Simulation summary

| crystal | space group | case | method | remark | result | lab value |
|---|---|---|---|---|---|---|
| KCuTe2 | I4/mmm | - | r2SCAN+rVV10 | - | formation energy -0.56 eV/atom | - |
| zinc cyanamide (ZnCN₂) | No. 166 | - | DFT-r2SCAN | - | net magnetic moment 0.00 μB/atom | - |
| AgLaTe₂ | No. 113 | - | DFT-r2SCAN | - | volume 33.8 Å³/atom | - |
| Y2H5 | P4/mmm | - | DFT-PBEsol | - | logarithmic mean energy of the phonons that couple 22.5 meV; product of λ and the phonons' mean square energy 875 meV² | - |
| 1T-NbTe2 | P-3m1 | - | r2SCAN+rVV10 | - | density 7.07 g/cm³; energy above competing phases 33 meV/atom; cohesive energy 4.40 eV/atom; states at Fermi level 0.66 per eV per atom | NbTe2 (C2/m): density 7.6 g/cm³ |
| TlLaSe2 | P63/mmc | - | DFT-r2SCAN | - | electronic permittivity by r2SCAN 6.99 | - |
| Hf6CoAl2 | P-62m | - | DFT-r2SCAN | - | formation energy -0.33 eV/atom | - |
| NaBaOs4P4 | Cmmm | - | PBEsol, Reuss's bound at 300 K | - | Reuss bulk modulus at 300 K by PBEsol 63 GPa | - |
| Li₇Mo₂NiO₁₀ | No. 1 | - | r2SCAN+U | the magnetic order is undecided | largest atomic moment 1.65 μB; magnetisation 0.00 T; lead of parallel spins over the best other order 0.0 meV per magnetic atom | - |
| BaCdPSb | No. 129 | wavelength: 633, thickness: 10 | DFT-PBEsol | - | least plasma energy over polarisations 0.47 eV; reflectance at 633 nm 33 %; plasmonic quality −ε1/ε2 at 633 nm 0.00; lightness L* 66; redness a* -1; yellowness b* -6 | - |
| Pd₁₆S₇ | No. 217 | - | DFT-r2SCAN | - | density 8.72 g/cm³; energy above competing phases 152 meV/atom; cohesive energy 3.92 eV/atom; states at Fermi level 0.59 per eV per atom | - |
| GaPt | No. 198 | - | DFT-r2SCAN | - | volume 14.9 Å³/atom | - |
| cubic rubidium sulfide | - | - | DFT-r2SCAN | - | net magnetic moment 0.00 μB/atom | - |
| BrClTl₂ | No. 166 | - | DFT-r2SCAN | - | electronic permittivity by r2SCAN 4.48 | - |
| selenium dichloride (SeCl₂) | No. 92 | - | r2SCAN+D4 | - | calculated band gap 1.74 eV | - |
| CGaMnMo | No. 186 | - | DFT-r2SCAN | - | volume 12.3 Å³/atom | - |